Simulation summary

hydrogen-passivated (2×1) reconstruction of the silicon (001) surface, outside the reaction site, reaction Si2H6(g) → SiH3* + SiH3* (dissociative adsorption; SiH3 goes to the Si atom and SiH3 to the Sn atom) at the two atoms of one dimer (bare Si and bare Sn), A = 2.36 nm² per surface cell
functional: transition-state theory on HSE06-D3(BJ)//r²SCAN+rVV10 with a ωB97M-V cluster correction
remark: r2SCAN+rVV10 missed its lab check on barriers; one fragment hasn't reached its own site
log10(rate/s⁻¹) per free site from the gas at 1 Torr, 400 °C: 2.4
log10(rate/s⁻¹) per free site from the gas at 1 Torr, 600 °C: 2.3
log10(rate/s⁻¹) per free site from the gas at 1 Torr, 800 °C: 2.2
log10(rate/s⁻¹) per free site from the gas at 1 Torr, 1000 °C: 2.2
log10 k (s⁻¹) for barrier crossing from the adsorbed state, 400 °C: 8.8
log10 k (s⁻¹) for barrier crossing from the adsorbed state, 600 °C: 9.5

a-SiCN:H (21 at.% H, Si46N32C26H28), reaction Si-H + H2O → Si-OH + H2 of one molecule with one Si-H bond, for a single site chosen for its low-energy transition state, bond length 1.49 Å, the Si under attack bound to 1 H, 1 N and 2 C and the departing H to 1 Si
functional: rev-vdW-DF2 on r²SCAN+rVV10 geometries
remark: barely checked against measurements; the glass is a bond-switching model; other bonds change too; this glass's gap and easiest reactions may be those of defects; probably about 0.2 eV too low, to judge by coupled cluster on molecules
E(TS) − E(free molecule) − E(empty glass): 0.94 eV
reaction barrier measured from the molecule's most stable state beside the bond: 1.78 eV

low-density amorphous InGaZnO4 (5.53 g/cm³), O atom (bonded to 1 Ga and 2 Zn; 3.23 Å from the defect) at interstitial H (charge -1; as H on metal; nearest metals Zn at 1.7 Å, Zn at 1.7 Å, Ga at 3.3 Å, Zn at 3.5 Å and In at 3.7 Å)
functional: LAK on r²SCAN geometries
remark: such values missed their lab check; a learned potential made the glass; usually not the lowest form at this charge
¹⁷O C_Q: 5.25 MHz

Si substituting for Mo at the tetragonal MoSi2(110)/Ta-terminated WC-type TaN(0001) coincidence interface, substituting on the most compressed Mo site, one antisite atom per 0.71 nm², matched at 4:9 surface cells, rotated by 0.1°, TaN strained by 2.8% and 2.5%
functional: r2SCAN
remark: not checked against measurements; an idealized interface, with no sites tried inside the TaN
ΔE_seg from a substitutional site in bulk MoSi2 (negative = attractive): -0.53 eV

polar orthorhombic (Pca21) ZrO2 with La on 3.12% of the cation sites and Ta on 3.12% of the cation sites, zero stress, one Zr30LaTaO64 special quasirandom structure (SQS)
functional: r²SCAN+rVV10
mean static relative permittivity at constant strain: 26.0
static k value along the long a-axis at fixed strain: 22.0
ε22^S (static): 28.0
static dielectric constant parallel to the polarization axis c at constant strain: 27.8

Si-terminated IrSi(011) slab with one As atom substituted for Si in its uppermost atomic plane, crystal axes b, a, c in order of increasing length
functional: r²SCAN+rVV10 on rescaled rev-vdW-DF2 geometries
remark: the same calculation in rev-vdW-DF2 missed its lab check on pure metals; reference state: a whole plane shifted sideways, so it may depend on the slab's size
segregation energy ΔE_seg referenced to a like site 4.5 Å beneath the surface (negative values favour this site): -0.94 eV

bare monoclinic HfO2(-111), surface O atom (bonded to H and 2 Hf; 0.1 Å above the adsorbate-free surface's top heavy atom) beside reacted HBr (split into Br (on Hf) and H (on O)), coverage 0.76 per nm²
functional: r²SCAN on r²SCAN+rVV10 geometries
remark: other products may be lower
Bader effective charge of oxygen in the ground state: -1.31 e
Bader charge of O with the core hole (hole charge included): -0.84 e

F-atom loss on electron ionization of gaseous TiF2Cl2 (products: TiFCl2⁺ + F + 2 e⁻)
functional: B2GP-PLYP-D3(BJ)//ωB97X-D3(BJ)
remark: not checked against measurements
thermochemical threshold at 0 K: 14.54 eV

gas-phase reaction AlH2(N(CH3)2) → AlH2(CH3NCH2) + H
functional: ωB97M-V//PBE0-D3(BJ)
remark: not checked against measurements
enthalpy change for the reaction at 298 K: 378.3 kJ mol⁻¹

loss of one H atom from adsorbed CHNH2 to the surface, forming CNH2* and H*, on Si-terminated TiSi2 (C54) (111)
functional: optB88-vdW//rev-vdW-DF2
remark: the same calculation in rev-vdW-DF2 missed its lab check
Ea from the adsorbed reactant: 0.88 eV

Cl-atom loss on electron ionization of gaseous TaCl2Br2 (products: TaClBr2⁺ + Cl + 2 e⁻)
functional: r²SCAN-D4//ωB97X-D3(BJ)
remark: not checked against measurements
thermochemical threshold at 0 K: 11.77 eV

interstitial hydrogen in amorphous indium zinc oxide (In:Zn = 1:1), model 1 (162 atoms/cell), Fermi level at EC, reservoir ½H2
functional: r2SCAN
remark: a learned potential made the glass; the activation energy is too high, to judge by measurements
formation energy of the most stable site plus percolation barrier for migration, charge +1: -0.19 eV

O solute at the (11-21)[1-100] symmetrical tilt grain boundary in hcp Ru, one solute per 0.84 nm² of boundary area
functional: RPBE
remark: only its sign in r2SCAN was checked against measurements
change in ideal work of separation per segregant atom, Rice-Wang thermodynamic model, segregant remaining at its as-fractured site (negative if embrittling): -3.67 eV

the gas-phase dissociative ionization e⁻ + SnH2Ph → SnH2⁺ (as loosely held pieces) + Ph + 2 e⁻
functional: PBE0-D3(BJ)//ωB97X-D3(BJ)
remark: not checked against measurements
thermochemical threshold at 0 K: 9.92 eV

vacuum-separated ZrO2 (110) slab containing 8 cation planes and constructed from the non-centrosymmetric orthorhombic structure (space group Pca2_1), bulk P along [001], HCl surface density of 1 per 37 Å² on each of the two faces
functional: r²SCAN+rVV10
remark: not checked against measurements
polar displacement ratio u_mid/u_bulk (mid-film component along u_bulk): 91 %
mid-film cation–anion polar displacement (in-plane magnitude): 0.263 Å
absolute out-of-plane polar displacement of the cations with respect to the anions at mid-film: 0.000 Å

aqueous Si-Si cleavage reaction between HF and the SiH(SiH3)(OH)-SiH3 cluster model of silicon, 3 additional explicit waters, etchant concentration 1 mol/L, associative mechanism, alternative to the lowest-energy path located
functional: ωB97M-V/SMD//B3LYP-D4
remark: this method missed its lab check
ΔG‡(25 °C, largest rise from reactants or any earlier minimum): 88.5 kJ mol⁻¹

aqueous-phase reaction of H3PO4 with SiH(OH)2–OSiH3 (hydrogen silsesquioxane cluster model) that breaks the Si–O bond, 3 additional explicit waters, etchant concentration 1 mol/L, associative mechanism, alternative to the lowest-energy path located
functional: ωB97M-V/SMD//B3LYP-D4
remark: this method missed its lab check
ΔG‡(25 °C, largest rise from reactants or any earlier minimum): 74.9 kJ mol⁻¹

the aqueous cleavage of the Nb-N bond of NbO(OH)2-NHNbO(OH)2 (a cluster model of the oxidised surface of a nitride of Nb) by water, 3 further explicit waters, in pure water, hydrolysis
functional: r²SCAN-D4/SMD//B3LYP-D4
remark: this method missed its lab check; includes the metal's uptake of water; the metal may hold too few waters; forms with a further bridge, which can be much lower, were left out
relative Gibbs energy of the pre-reactive complex (25 °C, separated reactants as zero): -61.3 kJ mol⁻¹
G(TS) − ΣG(isolated reactants) for Nb–N bond cleavage at 25 °C: -36.3 kJ mol⁻¹
Gibbs energy ΔG of the post-reactive complex relative to the reactants at infinite separation (25 °C): -110.0 kJ mol⁻¹

amorphous In-Ga-Zn oxide (In:Ga:Zn = 3:2:1), O atom (bonded to 1 In, 2 Ga and 1 Zn; to 1 In and 2 Ga without the defect; 2.95 Å from the defect) at an O vacancy holding two H (charge 0; as two H on metals; the missing O was bonded to 2 In and 1 Zn; nearest metals In at 2.0 Å, Zn at 2.3 Å, In at 2.4 Å, Ga at 2.8 Å and Ga at 3.4 Å)
functional: HSE06 on r²SCAN geometries
remark: such values missed their lab check; a learned potential made the glass
¹⁷O C_Q: 2.77 MHz

reaction HCl* + O* → OH* + Cl* on Ni/Si-terminated NiSi(010) (axes b < a < c)
functional: harmonic transition-state theory on RPBE//rev-vdW-DF2
log10 of the site-normalized forward rate constant in s⁻¹ at unit coverages, 200 °C: 11.2
log10 of the site-normalized forward rate constant in s⁻¹ at unit coverages, 300 °C: 11.2
log10 of the site-normalized forward rate constant in s⁻¹ at unit coverages, 400 °C: 11.2
log10 kb (s⁻¹ per site, unit coverages) at 300 °C: 3.4

first-order saddle point along the gas-phase silylation pathway from TaBr5 + SiH2Cl2 to Ta(SiHCl2)Br4 + HBr, S = 0 pathway
functional: ωB97X-D3(BJ)
breaking Ta–Br bond length: 2.84 Å
Mayer bond order (MBO) of the Ta–Br bond being broken: 0.48
breaking H–Si bond length: 2.05 Å
Mayer bond order (MBO) of the H–Si bond being broken: 0.11
incipient Ta–Si bond distance: 2.74 Å
Mayer bond order of the incipient Ta···Si bond: 0.77

W-site Ru in free-standing 2H-WS2 single layer
functional: dielectric-dependent range-separated hybrid r²SCAN
remark: such values missed their lab check
double donor level (2+/+) above Ev: 0.22 eV
double donor level (2+/+) below Ec: 2.70 eV
vacuum-referenced (+2/+1) charge transition level: -6.21 eV
donor level (+/0) above Ev: 1.18 eV
donor level (+/0) below Ec: 1.75 eV
vacuum-referenced (+1/0) charge transition level: -5.25 eV

pair of neutral Pt and Au atoms in vacuum, lowest state found, head-on (180° c.m. scattering), c.m. energies
functional: scalar-relativistic r²SCAN
remark: not checked against measurements
distance of closest approach at 300 eV: 1.029 Å
distance of closest approach at 1000 eV: 0.787 Å
distance of closest approach at 3000 eV: 0.594 Å

uncovered TiN(100) compared with amorphous SiO2 having an OH density of 4.1 nm⁻², initial uptake of MoCl5 after the inhibitor bis(dimethylamino)dimethylsilane (100 Pa; a layer with a one-molecule gap in each cell wherever it stays), P_prec = 10 Pa
functional: transition-state theory on optB88-vdW//r²SCAN+rVV10 (no better than guessing on published processes)
remark: r2SCAN+rVV10 missed its lab check on sticking probabilities; first steps on ideal surfaces, not a film's selectivity; one patch of a glass that a learned potential made; the slab has a lower form; this approach missed its lab check on selectivity
orders of magnitude in uptake-rate ratio, TiN(100) over SiO2, at 250 °C: 4.1